the gas-phase protolysis SiCl2(OCH3)2 + CH3OH → SiCl(OCH3)3 + HCl by CCSD(T)//ωB97X-D3(BJ) (remark: the same calculation in ωB97M-V missed its lab check on activation energies; part of the path wasn't followed, so the barrier may be higher) -> ΔH‡(298 K) relative to separated reactants on the singlet surface 60.0 kJ mol⁻¹
amorphous multicomponent oxide with In, Ga and Zn cations in a mole ratio of 2:3:1, O atom (bonded to 1 In, 1 Ga and 2 Zn at 1.96 to 2.12 Å), pristine, quenched model 3 by LAK on r2SCAN geometries (remark: such values missed their lab check; a learned potential made the glass) -> ¹⁷O QCC (C_Q) -0.84 MHz
V_O + 2H defect close to the HfO2/Si(001) interface, 1.1 Å into amorphous HfO2 from interface 1, the upper Si(001) face against HfO2 by HISS (remark: one site in one model; not checked against measurements) -> energy of passivation with H2 molecules as the source or sink of atoms (E_F midway between the Si VBM and CBM, negative if exothermic) -1.18 eV
the reaction Ta(NH2)Cp2* → TaCp2(NH)* + H* on N-terminated ε-TaN(10-11) by RPBE//rev-vdW-DF2 -> barrier height from the adsorbed reactant to the transition state 1.23 eV
vacancy-compensated Ba-doped HfO2 (monoclinic, P21/c) with 6.25% Ba on cation sites and 3.12% vacancies on O sites, film constrained in plane to the (111) net of the polar phase, biaxially strained by +2%, own lowest-energy orientation, alloy modeled by one Hf30Ba2O62 SQS by DFT-LDA (remark: not checked against measurements; the monoclinic phase is strongly distorted) -> shortest lattice parameter of the pseudocubic cell 5.067 Å, intermediate pseudo-cubic cell parameter 5.145 Å, longest edge of the pseudocubic cell 5.353 Å
adsorbed cyclo[CH2CH2CHCHCH] on the Al-terminated Ni2Al3(10-11) surface by rev-vdW-DF2 (remark: this method missed its lab check) -> formation energy relative to CH4(g) and H2(g) 3.57 eV
α-Ga2O3 (R-3c) with Nb on 1.56% of the Ga sites (6.5×10²⁰ cm⁻³), periodic array of neutral dopants, at the undoped r2SCAN lattice, no spin-orbit coupling by LAK on r2SCAN geometries (remark: not checked against measurements; dopant states pin the Fermi level, so the carrier count is an estimate) -> electron Fermi energy referenced to the conduction band edge 0.098 eV
amorphous In-Ga-Zn oxide (In:Ga:Zn = 3:2:1), O atom (bonded to 2 In and 1 Ga; 3.00 Å from the defect) at an O vacancy holding two H (charge +2; as one H on metal and a hydroxyl; the missing O was bonded to 3 In and 1 Ga; nearest metals In at 2.1 Å, In at 2.2 Å, Ga at 2.4 Å, In at 2.4 Å and Ga at 3.7 Å) by r²SCAN (remark: such values missed their lab check; a learned potential made the glass) -> ¹⁷O QCC (C_Q) 5.12 MHz, asymmetry parameter of the nuclear quadrupole interaction 0.54
HfSiO4 in I41/amd, Bi on Si's site by DD-RSH-CAM (remark: this method missed its lab check on levels) -> zero-phonon line (ZPL) for electron capture at q = 0 4.64 eV, d_FC (electron capture, initial charge state 0) 1.19 eV, mean phonon energy E_ph for capture of an electron by the 0 charge state 80 meV, lower limit on the Huang–Rhys factor for electron capture by a center of charge 0 14.9, classical barrier for nonradiative electron capture in the 0 charge state 2.49 eV, emission maximum assuming radiative electron capture by a center of charge 0 3.45 eV
amorphous multicomponent oxide with In, Ga and Zn cations in a mole ratio of 5:1:6, Zn atom (bonded to 5 O at 2.02 to 2.35 Å), pristine, quenched model 5 by r2SCAN with semicore states (remark: such values missed their lab check; a learned potential made the glass; the sign means little, as η is near 1) -> electric quadrupole interaction constant C_Q(⁶⁷Zn) -14.3 MHz
(2×1) Si0.5Ge0.5(100) with one fluorine atom chemisorbed on each atom of the surface dimers, etch step F2(g) → F (on a further Ge and a further Ge) + F (on the site's own Ge), with the surface's Ge-Ge and Ge-F parted, and Ge-F formed (the first reaction of F2 near the Ge-Ge back bond of (*Ge)(*Si)GeF2; once the site has reacted with 1 F2), at a site with one Ge that starts bonded to F at 1.72, F at 1.78, Si at 2.40 and Ge at 2.43 Å, 1.22 nm² cell by rev-vdW-DF2//r2SCAN+rVV10 (remark: not checked against measurements; one random arrangement of the alloy) -> reactant adsorption energy (negative if bound) -0.13 eV, product energy minus the sum of the isolated reactant energies -5.18 eV
PF3 adsorbed on Si-terminated MnP-type RhSi(011) (axes b < a < c) precovered with 15.2 Si per nm², 1.58 nm² cell by rev-vdW-DF2 (remark: this method missed its lab check on clean surfaces; it binds differently on the clean surface) -> shift in adsorption energy vs. the clean surface (positive if weaker) 0.85 eV
amorphous multicomponent oxide with In, Ga and Zn cations in a mole ratio of 1:4:1, O atom (bonded to 1 In, 1 Ga and 1 Zn; 3.06 Å from the defect) at an O vacancy (charge 0; the missing O was bonded to 1 In, 1 Ga and 1 Zn; nearest metals Ga at 1.5 Å, In at 1.8 Å, Zn at 2.5 Å, Ga at 3.3 Å and Ga at 3.5 Å) by r²SCAN (remark: such values missed their lab check; a learned potential made the glass) -> ¹⁷O QCC (C_Q) 5.36 MHz, asymmetry parameter of the nuclear quadrupole interaction 0.50
gas-phase dissociative ionization e⁻ + ZrCl2(OiPr) → ZrCl(OiPr) + Cl⁺ + 2 e⁻ by CCSD(T)//ωB97X-D3(BJ) (remark: not checked against measurements; a ground state's spin is unsure) -> thermochemical threshold E_th(0 K) 18.33 eV
glassy In2O3, In atom (with a share of the trapped electrons; neighbours O at 2.08, 2.09, 2.15 and 2.47 Å; nearest metal In at 2.82 Å; 4.18 Å from the defect) at interstitial H (charge -1; as a hydroxyl; nearest metals In at 2.5 Å, In at 2.6 Å, In at 2.8 Å, In at 2.9 Å and In at 3.3 Å) by r²SCAN (remark: such values missed their lab check, which had only other elements; a learned potential made the glass; it may ionize in a larger cell; metals trap two of the electrons, and in HSE06 such forms are almost never as stable as charge +1; the sign means little, as η is near 1) -> ¹¹⁵In quadrupolar coupling constant C_Q 178 MHz, asymmetry parameter of the nuclear quadrupole interaction 0.76
V at an Zr site in a-ZrB2, mean of the per-site values by RPBE on r2SCAN geometries (remark: not checked against measurements; a learned potential made the glass; some hops differ from the host atom's; sites were chosen for an easy hop of the host's atom) -> vacancy binding energy, E_b, with a neighbouring Zr vacancy (positive if attractive) -0.11 eV, activation energy of the vacancy hop relative to that of Zr itself (difference in barriers minus vacancy binding) 0.32 eV
the gas-phase abstraction RhH(CO)4 + NH2 → Rh(CO)4 + NH3 by r2SCAN-D4//ωB97X-D3(BJ) (remark: the same calculation in ωB97M-V missed its lab check on transition metals' reaction enthalpies) -> ΔH_rxn at 298 K -151.5 kJ mol⁻¹
bare (110)-oriented RuAl surface, ordered monolayer of the carboxylic acid C19H38O2 (R-COOH → RCOO* + ½ H2, R = octadecyl) by rev-vdW-DF2 (remark: this kind of calculation missed its lab check; r2SCAN+rVV10's magnetism here may be an artefact) -> surface coverage that minimizes the energy per molecule (out of 3.19, 3.99 and 5.32) 5.32 molecules/nm²
clean Si(001)-2×1, band of the antisymmetric Si-Cl stretch of Cl bonded to Si (one mode per cell) at the reacting site after the step SiCl2(g) → SiCl2* (at neighbouring atoms of two dimers in one row (bare Ge and bare Ge)), 2.4 nm² cell by r2SCAN+rVV10 (remark: not checked against measurements; the product may have lower forms) -> I_IR per cell (E ⊥ surface) 50 km/mol
perovskite-phase BaTiO3 with 1 indium and 1 tantalum co-substituted for titanium in every 8 formula units, lowest-energy config. found, stress = 0, SG Cm, pseudocubic a ≤ b ≤ c by PBEsol on r2SCAN+rVV10 geometries (remark: this method missed its lab check) -> optical dielectric constant along the a axis 5.59, ion-clamped dielectric constant along b 5.59, c-axis electronic dielectric constant 5.35
product complex of the gas-phase protolysis Mo(N(CH3)2)4 + CH3CH(CH3)OH → Mo(CH3CH(CH3)O)(N(CH3)2)3 + HN(CH3)2, 2S+1 = 1 by PW6B95-D3(BJ)//ωB97X-D3(BJ) (remark: not checked against measurements) -> enthalpy relative to the separated reactants at 298 K -60.1 kJ mol⁻¹
wurtzite GaN in P6_3mc, K_{Ga}, charge 0, spin 1, about Cs symmetry, nucleus: Ga with 4 N at 1.94 to 2.00 Å, 4.95 Å from the atom with the most spin by DD-PBE0 on HSE06 geometries -> nuclear quadrupole coupling constant (NQCC) of gallium-69 10.9 MHz, spin density integrated over the atom's Voronoi cell 0.000 electrons
SiHF3 adsorbed on Pt(111) by detailed balance with unit sticking on rev-vdW-DF2 (remark: this method missed its lab check on binding energies; some starts fell apart, so it may be short-lived) -> base-10 logarithm of the desorption rate constant in s⁻¹ at 200 °C 13.3, base-10 logarithm of the desorption rate constant in s⁻¹ at 300 °C 13.5, base-10 logarithm of the desorption rate constant in s⁻¹ at 400 °C 13.6
V_O with added N near the a-HfO2/a-InGa3Zn2O8 interface, at a depth of 5.8 Å in amorphous HfO2 from interface 1 by HISS (remark: one site in one model; includes a wider rearrangement of the stack; the same calculation in HSE06 missed its lab check) -> (+5/+4) charge transition level above the VBM of amorphous InGa3Zn2O8 2.38 eV
fluorinated monoclinic ZrO2(-111), with 18.0 F per nm², reaction ZrI2* + 2 F* → Zr vacancy + ZrF2I2(g) at a top Zr atom (originally bonded to 6 F; already out on the surface, 6.4 Å from its lattice site), in a rebuilt form of the surface, 1.33 nm² cell by HSE06-D3(BJ)//r2SCAN+rVV10 (remark: not checked against measurements; a state may be metastable; the surface has many rebuilt forms, and lower ones may exist; the surface is metastable, as it has a lower form) -> E_des(etch product) 2.53 eV
monoclinic Ga2O3, Mg_{Ga}-C_{O} pair, charge +2, spin 1/2, on the O site with 3 Ga at a mean 1.91 Å and the Ga site with 6 O at a mean 2.00 Å, about C1 symmetry, nucleus: Ga with 4 O at 1.79 to 1.95 Å, 2.59 Å from the atom with the most spin by r2SCAN on HSE06 geometries (remark: the isotropic part lacks core polarization; in a test radical the isotropic part was over 25% off the all-electron value) -> Fermi contact term for ⁶⁹Ga 121 MHz, ⁶⁹Ga anisotropic hyperfine parameter b (A∥ = a + 2b) 6.57 MHz
α-cristobalite SiO2(101) surface with 4.9 single silanol groups per nm², band of the O-H stretch of hydrogen-bonded OH bonded to Si (mixed with the O-H stretch of hydrogen-bonded OH bonded to Ge; the lower in wavenumber of 2 such; one mode per cell) at the reacting site before the step Ge-O-H* + Hf(NMe2)4 → Ge-O-Hf(NMe2)3* + HNMe2 (earlier: GeCl4 binds at O-H and loses Cl as HCl, then H2O replaces the grafted group's Cl with OH, releasing HCl (three times)), cell area 1.6 nm² by r2SCAN+rVV10 (remark: such values missed their lab check in r2SCAN+rVV10; rough for a hydrogen-bonded group) -> anharmonic frequency (Morse estimate) 3204 cm-1
otherwise clean InN(10-10), reaction Al(CH3)3(g) + NH2* → NH(Al(CH3)2)* + CH4(g) (exchange with a surface group; the two bonds swap partners) at a surface In atom, a neighbouring N bears H, 1.61 nm² cell by r2SCAN+rVV10 (remark: the surface rearranged as it relaxed) -> Bader charge on the reacting N atom in the transition state -1.32 e, Bader charge on the reacting H atom in the transition state 0.32 e, Bader charge on the reacting Al atom in the transition state 2.42 e, Bader charge on the reacting C atom in the transition state -0.50 e
Rh_W defect 1.2 Å beneath the Si-terminated surface of tetragonal WSi2(112) by r2SCAN+rVV10 on rescaled rev-vdW-DF2 geometries (remark: the same calculation in rev-vdW-DF2 missed its lab check on pure metals) -> reaction energy ΔE for host + Rh(s) → Rh-substituted host + W(s) -0.61 eV, segregation energy relative to the equivalent site 5.1 Å below the surface (negative if this site is favored) -0.76 eV
hydroxylated monoclinic HfO2 (-111) facet with 2.3 terminal OH and 2.3 μ-OH groups per nm², surface Hf atom (bonded to 6 O, and to F of the adsorbate; 1.8 Å below the adsorbate-free surface's top heavy atom) beside intact adsorbed CH3F, adsorption density 0.76 nm⁻² by r2SCAN on r2SCAN+rVV10 geometries -> Hf Bader charge (ground state) 2.66 e, final-state Bader charge of Hf, including the core-hole charge 2.81 e
SiHCl2 on the Ni/Si-terminated NiSi(010) surface (b < a < c setting) by RPBE//rev-vdW-DF2 (remark: the same calculation in rev-vdW-DF2 missed its lab check; some starts fell apart, so it may be short-lived) -> E_f [HCl(g)/SiH4(g)/H2(g) reference] -1.53 eV
H-adsorbed Au(100) (θ = 3.0 H/nm², initially adsorbate-free surface), 1.34 nm² surface cell by r2SCAN+rVV10 (remark: this method missed its lab check on level shifts) -> work function 5.15 eV, modification-induced work function change, ΔΦ 0.02 eV